Computed values

Formula & Space group & experiment & Theory & Remark & Result \\
\hline
Ti2Ba3S7 & No. 139 & - & r²SCAN shifted to the HSE06 gap & - & index of refraction at 589 nm for light polarized perpendicular to the c-axis 3.93; index of refraction for c-polarized light (589 nm) 3.84 \\
AgSbH2F8 & No. 2 & - & r²SCAN+rVV10 shifted to the HSE06 gap & - & real part of the refractive index at 589 nm with the electric field 27° off the a axis 1.45; refractive index n at 30° from [010] (λ = 589 nm) 1.47; 589 nm refractive index for polarization 29° off the c-axis 1.49 \\
Zn14AgSc & No. 38 & - & r2SCAN & - & mean atoms-in-molecules (AIM) charge on Sc 1.44 e; mean atoms-in-molecules (AIM) charge on Ag -0.48 e; mean atoms-in-molecules (AIM) charge on Zn -0.07 e \\
MnH2Cl2 & No. 12 & - & r²SCAN+U+rVV10 & - & mean Mn spin magnetic moment including the spin polarization it induces 5 μB \\
Mo14WV & No. 65 & - & r2SCAN & - & worst-axis ρ_0λ 7.52 ×10⁻¹⁶ Ω m² \\
Sc4PtCu2Zn & R-3m & - & r2SCAN & - & L* 71; CIELAB a* 2; CIELAB b* (+ yellow, − blue) 11; colour coordinate C* (CIELAB) 11 \\
PtLiCsBr6 & No. 149 & - & HSE06 & - & theoretical direct band gap 2.84 eV; bandgap calculated with spin–orbit coupling (SOC) 2.69 eV; theoretical E_g^dir (with SOC) 2.73 eV \\
Pt2RhY5 & No. 55 & - & r2SCAN & - & average volume of yttrium atoms by Bader partitioning 17.2 Å³; average volume of rhodium atoms by Bader partitioning 36.3 Å³; average volume of platinum atoms by Bader partitioning 37.1 Å³ \\
GaBaLiN2 & No. 12 & - & r2SCAN & - & N 2p orbital occupancy per atom 4.5; mean energy of the filled nitrogen 2p states measured from the valence band edge -1.76 eV \\
AlCoSi & No. 11 & - & r2SCAN & metallic, and in good metals electrons carry most of the heat & electronic thermal conductivity at room temperature from the Wiedemann–Franz law (PBEsol) 21 W/(m K); B/G 1.75; longitudinal speed of sound 7.57 km s⁻¹; transverse acoustic velocity 4.31 km s⁻¹; Debye-averaged speed of sound 4.79 km s⁻¹; T_Debye 601 K; κ_ph,min 1.6 W/(m K) \\
Ga4Cu2Mg & No. 12 & - & r2SCAN & elastically unstable & elastic stiffness constant C44 -2.9 GPa; elastic stiffness constant C55 25.3 GPa; elastic stiffness constant C66 14.7 GPa; elastic stiffness constant C15 -13.2 GPa; elastic stiffness constant C25 8.6 GPa; elastic stiffness constant C35 -13.6 GPa \\
cubic rubidium telluride & - & Rb2Te (phase not stated): band gap = 3.3 eV & GW (G0W0 from r²SCAN) & - & theoretical direct band gap 3.90 eV; QP weight at the VBM 0.77; spectral weight of the quasiparticle peak at the CBM 0.83; bandgap calculated with spin–orbit coupling (SOC) 3.53 eV; theoretical E_g^dir (with SOC) 3.71 eV \\
YFeNi & Imma & - & r2SCAN & - & imaginary dielectric function ε_2 (interband only) at 0.5 eV 43; imaginary dielectric function ε_2 (interband only) at 0.75 eV 42; imaginary dielectric function ε_2 (interband only) at 1 eV 46; imaginary dielectric function ε_2 (interband only) at 1.25 eV 35; imaginary dielectric function ε_2 (interband only) at 1.5 eV 29; imaginary dielectric function ε_2 (interband only) at 2 eV 21 \\
Nb2ZrGe2 & No. 127 & - & r2SCAN & - & worst-axis ρ_0λ 35.5 ×10⁻¹⁶ Ω m² \\
La2SiO4Te & No. 57 & - & r2SCAN & - & B/G 2.26; longitudinal speed of sound 5.30 km s⁻¹; transverse acoustic velocity 2.80 km s⁻¹; Debye-averaged speed of sound 3.13 km s⁻¹; T_Debye 363 K; κ_ph,min 0.92 W/(m K) \\
Zn2TeF8 & No. 12 & - & r2SCAN & - & F 2p orbital occupancy per atom 5.7; mean energy of the filled fluorine 2p states measured from the valence band edge -3.98 eV \\